{"compound": "HfZrN2O", "space_group": "Cm", "system": "+4.5% biaxial strain in the (010) plane", "method": "MACE-MPA-0 (machine-learned potential)", "energy difference ΔE with respect to the unstrained lattice [meV per atom]": 51.98, "direction-averaged in-plane stress σ_ip (positive for tension) [GPa]": 13.96}